Calculated properties

Crystal  System  Theory  Remark  ε(+2/+1) relative to the valence band maximum of bixbyite In2O3 [eV]
extra oxygen atom in an interstitial position near the boundary between Al2O3 (amorphous) and In2O3(001) (bixbyite)  2.7 Å into the amorphous Al2O3 from interface 2, bonded to 1 Al + 1 In + 1 O at charge +2, bonded to 2 Al + 2 In at charge -2  TASK  one site in one model; a metastable level in HSE06; the glass itself may hold the carrier; not converged with the cell's size; its depth differs with its charge; the same calculation in HSE06 missed its lab check  0.70